monoclinic V2OS3 (C2/m)
functional: r²SCAN+rVV10
max. atomic moment: 1.07 μ_B
saturation magnetization: 0.24 T
magnitude of the spin polarisation of the Fermi-level density of states: 71 %
lowest energy among non-FM spin configurations, referenced to FM: 6 meV per magnetic atom

tetragonal Mn2CoZn (P4/nmm)
functional: r2SCAN
net magnetic moment μ: 0.0 μ_B/atom

Sr3TaO5 (Cm)
functional: r2SCAN
E_f: -3.0 eV/atom

high-temperature clinoenstatite (MgSiO3) (C2/c)
functional: HSE06
calculated min. direct gap: 6.73 eV
measured: MgSiO3 (enstatite, Pbca): band gap = 8.8 eV (300 K, normal-incidence specular reflectance)

triclinic AuScO (P-1)
functional: r2SCAN
density: 9.65 g/cm³
E_hull (compound itself excluded from the hull): 108 meV atom⁻¹
E_coh per atom: 5.77 eV/atom
DOS at the Fermi level: 0.20 per eV per atom

trigonal Lu2RuO6 (P321)
functional: r2SCAN
max. atomic moment: 1.30 μ_B
saturation magnetization: 0.20 T
magnitude of the spin polarisation of the Fermi-level density of states: 100 %
lowest energy among non-FM spin configurations, referenced to FM: 17 meV per magnetic atom

monoclinic Mg3Be2(CN2)5 (C2/m), (113) face
functional: r2SCAN
remark: may be polar
surface energy per unit area: 0.5 J/m^2

orthorhombic ScAsS (Pnma)
functional: r2SCAN
density: 4.62 g/cm³
E_hull (compound itself excluded from the hull): 53 meV atom⁻¹
E_coh per atom: 4.79 eV/atom
DOS at the Fermi level: 0.01 per eV per atom

orthorhombic Pb2SnGeTe4 (Imma)
functional: r²SCAN+rVV10
net magnetic moment μ: 0.0 μ_B/atom

hexagonal tungsten mononitride (WN) (P6_3/mmc)
functional: r2SCAN
density: 16.12 g/cm³
E_coh per atom: 6.28 eV/atom
DOS at the Fermi level: 0.594 per eV per atom
measured: WN (phase not stated): density = 15940 kg/m³

rhombohedral CsMgH3 (R-3m)
functional: r2SCAN
calculated E_gap: 3.3 eV

monoclinic CuInO (Cc)
functional: r2SCAN
E_f: -1.0 eV/atom